zinc-blende BP (space group F-43m, #216), Al interstitial (Al(i)), [defect] = 1×10²⁰ cm⁻³, q = +3, ignoring scattering from mobile carriers
functional: PBEsol (partly with r2SCAN force constants) + T-matrix and Boltzmann transport
remark: the same calculation in r2SCAN missed its lab check on dopants that give free carriers; from a small supercell, whose images affect the defect strongly
phonon thermal conductivity degradation (T = 300 K): 51 %
300 K thermal resistivity rise due to defects: 2.1 m K/kW

amorphous SiO2 with 4.1 OH/nm², reaction O-H* + SiMe3(NHSiMe3) → O-SiMe3* + SiMe3(NH2) (first ligand exchange), in-plane supercell area 1.45 nm²
functional: RPBE//r2SCAN+rVV10
remark: r2SCAN+rVV10 missed its lab check on barriers; one patch of a glass that a learned potential made
forward barrier from an intermediate state: 0.77 eV
E_TS − E(separated reactants): 0.91 eV
E_a,rev (from adsorbed products): 0.87 eV
E_a,overall incl. desorption (largest energy increase from any state to a later one): 0.91 eV

Rh (space group Fm-3m, #225), O interstitial (O(i)), energetically preferred site, O with 4 neighboring Rh, referenced to O2 gas
functional: r2SCAN+rVV10 on rescaled r2SCAN geometries
remark: the same calculation in r2SCAN missed its lab check on heats of solution
energy of solution ΔE_sol (ZPE not included): 1.04 eV
E_sol incl. r2SCAN ZPE: 1.10 eV

gas-phase fragmentation Si(NH2)⁺ → NH2⁺ + Si
functional: ωB97M-V//ωB97X-D3(BJ)
remark: not checked against measurements
dissociation energy at 0 K: 8.91 eV